With HISS, we obtain for PbSiCSn [P3m1] a calculated band gap of 0.00 eV. Calculations on MoLaGeN [P4/nmm] with TM yield a calculated band gap of 0.00 eV. With evGW0@r²SCAN, we obtain for InCu₂BSe₄ [I-4] a calculated band gap of 1.46 eV. With AM05, we obtain for In2Ga2Al3As7 [R3m] a calculated band gap of 0.26 eV. With HSE06+D3(BJ), we obtain for ordered GeS₀.₅Te₁.₅ [Cm] (at the lattice parameters of Si₂STe₃) (remark: doubtful: the gap is so narrow that the bands may be crossed or inverted) a calculated band gap of 0.14 eV. With HSE06+D3, we obtain for GaBr₂ (gallium(II) bromide) [C2/m] a calculated band gap of 3.52 eV. Calculations on TiHfGe₂Te₂ [P4mm] with PBEsol+DMFT yield a calculated band gap of 0.00 eV. With r²SCAN-L, we obtain for Zn₂Pt₂IrNiTa₂ [C222] a calculated band gap of 0.00 eV. Calculations on Ag3UO4 [I4/mmm] with HSE06 hybrid DFT (remark: doubtful) yield a calculated band gap of 0.22 eV. Calculations on Bi₂Na₂O₂SSe [P4mm] (-1.5% uniaxial strain parallel to [001]) with HSE06 hybrid DFT yield a calculated band gap of 1.59 eV. With HSE06 hybrid DFT, we obtain for NiZrHfS₄ [Cm] a calculated band gap of 0.85 eV. With MS-B86bl, we obtain for Ga4NAs2P [R3m] a calculated band gap of 0.00 eV. With DFT-LDA, we obtain for SrBr₂ (strontium bromide) [P4₂/mnm] a calculated band gap of 4.01 eV. Calculations on Al₂GaScN₄ [R3m] (+2.25% biaxial strain parallel to (0001)) with HSE06 hybrid DFT yield a calculated band gap of 3.69 eV. With ωB97X, we obtain for ordered Ge₀.₂₅Si₀.₇₅ [P3m1] ((0001)-plane biaxial strain: +2.4%, cell clamped out of plane) a calculated band gap of 5.17 eV. Calculations on ordered Mg₀.₅Cd₀.₅O [R3m] with DD-r²SCANH yield a calculated band gap of 2.77 eV. Calculations on NaIF₆ [R-3] with DFT (PBEsol) yield a calculated band gap of 4.14 eV. With HSE06 hybrid DFT, we obtain for Bi₂TiHf₃P₂ [P3m1] a calculated band gap of 0.00 eV. Calculations on Zn₃CdTeSe₃ [Pm] with HISS yield a calculated band gap of 2.16 eV. With HSE06 hybrid DFT, we obtain for GaV₃N [Cmcm] a calculated band gap of 0.00 eV. With HISS, we obtain for pyrite-type platinum pernitride a calculated band gap of 3.38 eV. Calculations on ordered LiSe₀.₇₅S₀.₂₅ [P3m1] (+1.8% shear deformation between [0001] and [11-20]) with HSE06 hybrid DFT yield a calculated band gap of 1.27 eV. Calculations on AlAuHf [F-43m] with HSEsol yield a calculated band gap of 0.96 eV. Calculations on PdLiKCl₆ [P312] with HSE06 hybrid DFT yield a calculated band gap of 2.71 eV.